| Formula | Symmetry | System | Theory | Result |
|---|---|---|---|---|
| ordered In0.25Ga0.75Se | No. 156 | - | PET-OMAD-S+D3(BJ) (machine-learned potential) | atomic volume 24 Å3/atom |
| ordered Zr0.5Ti0.5Si | No. 31 | (100)-oriented surface, thickness t = 7.4 Å | PBEsol | electron work function 3.8 eV |